Calculated properties

[NbO(C2H4NO2)(OH)2(H2O)](aq) + C2H5NO2(aq) = [NbO(C2H4NO2)(C2H5NO2)(OH)2](aq) + H2O, ligand, in any protonation state: glycinate by r2SCAN-D4/SMD//B3LYP-D4 with no outer waters (remark: not checked against measurements, and ωB97M-V/SMD's mean absolute error on binding constants is 9.3 log units) -> log10 of the equilibrium constant at 25 °C 1.4
aqueous-phase reaction [Hf(OH)2(H2O)6]²⁺ + C2H4O3 → [Hf(C2H2O3)(H2O)6]²⁺ + 2 H2O, ligand, in any protonation state: glycolate by DLPNO-CCSD(T)/CBS//B3LYP-D4 plus ωB97M-V/SMD solvation with no outer waters (remark: not checked against measurements, and ωB97M-V/SMD's mean absolute error on binding constants is 9.3 log units) -> log10 of the equilibrium constant at 25 °C 7.7
reaction of [TiO(C2H4NO2)(OH)3(H2O)]²⁻ with C2H5NO2 in water to give [TiO(C2H4NO2)2(OH)2]²⁻ plus 2 H2O, ligand, in any protonation state: glycinate by PBE0-D3(BJ)/SMD//B3LYP-D4 with 12 explicit outer waters (remark: not checked against measurements, and ωB97M-V/SMD's mean absolute error on binding constants is 2.5 log units) -> log10 of the equilibrium constant at 25 °C 6.1
formation of [Hf(C7H3NO4)(OH)2(H2O)2] from [Hf(OH)4(H2O)2] and C7H5NO4 in aqueous solution with release of 2 H2O, ligand, in any protonation state: dipicolinate by r2SCAN-D4/SMD//B3LYP-D4 with 12 explicit outer waters (remark: not checked against measurements, and ωB97M-V/SMD's mean absolute error on binding constants is 2.5 log units) -> log10 of the equilibrium constant at 25 °C 19.9
the aqueous equilibrium [TeF2(OH)2] + HF ⇌ [TeF3(OH)] + H2O by DLPNO-CCSD(T)/CBS//B3LYP-D4 plus ωB97M-V/SMD solvation with no outer waters (remark: not checked against measurements, and ωB97M-V/SMD's mean absolute error on binding constants is 9.3 log units) -> log10 of the equilibrium constant at 25 °C 0.3
ligand exchange between [WO2(C3H2O4)(OH)(H2O)]⁻ and C3H4O4 yielding [WO2(C3H3O4)2(OH)]⁻ and H2O in aqueous solution, ligand, in any protonation state: malonate by PBE0-D3(BJ)/SMD//B3LYP-D4 with no outer waters (remark: not checked against measurements, and ωB97M-V/SMD's mean absolute error on binding constants is 9.3 log units) -> log10 of the equilibrium constant at 25 °C 0.0
reaction of [Hf(OH)6]²⁻ with C2H4O3 in water to give [Hf(C2H2O3)(OH)4]²⁻ plus 2 H2O, ligand, in any protonation state: glycolate by r2SCAN-D4/SMD//B3LYP-D4 with no outer waters (remark: not checked against measurements, and ωB97M-V/SMD's mean absolute error on binding constants is 9.3 log units) -> log10 of the equilibrium constant at 25 °C 14.7
the aqueous equilibrium [MoO2(C2O4)2]²⁻ + C2H2O4 ⇌ [MoO2(C2HO4)2(C2O4)]²⁻, ligand, in any protonation state: oxalate by ωB97M-V/C-PCM//B3LYP-D4 with no outer waters (remark: not checked against measurements, and ωB97M-V/SMD's mean absolute error on binding constants is 9.3 log units) -> log10 of the equilibrium constant at 25 °C -3.5
formation of [Pt(C2H6NO)(OH)3(H2O)] from [Pt(OH)4(H2O)2] and C2H7NO in aqueous solution with release of 2 H2O, ligand, in any protonation state: ethanolamine by LC-ωPBE-D3(BJ)/SMD//B3LYP-D4 with no outer waters (remark: not checked against measurements, and ωB97M-V/SMD's mean absolute error on binding constants is 9.3 log units) -> log10 of the equilibrium constant at 25 °C 17.8
the aqueous equilibrium [Sn(OH)4(H2O)2] + C10H16N2O8 ⇌ [Sn(C10H12N2O8)(H2O)2] + 4 H2O, ligand, in any protonation state: ethylenediaminetetraacetate by r2SCAN-D4/SMD//B3LYP-D4 with 12 explicit outer waters (remark: not checked against measurements, and ωB97M-V/SMD's mean absolute error on binding constants is 2.5 log units) -> log10 of the equilibrium constant at 25 °C 13.4
the aqueous equilibrium [Hf(OH)4(H2O)2] + C6H9NO6 ⇌ [Hf(C6H6NO6)(OH)(H2O)3] + 2 H2O, ligand, in any protonation state: nitrilotriacetate by LC-ωPBE-D3(BJ)/SMD//B3LYP-D4 with no outer waters (remark: not checked against measurements, and ωB97M-V/SMD's mean absolute error on binding constants is 9.3 log units) -> log10 of the equilibrium constant at 25 °C 22.2
conversion of [Sb(H3SiO4)(OH)2] to [Sb(H3SiO4)2(OH)(H2O)] by uptake of one H4SiO4 molecule in water, ligand, in any protonation state: silicate by DLPNO-CCSD(T)/CBS//B3LYP-D4 plus ωB97M-V/SMD solvation with no outer waters (remark: not checked against measurements, and ωB97M-V/SMD's mean absolute error on binding constants is 9.3 log units) -> log10 of the equilibrium constant at 25 °C -2.0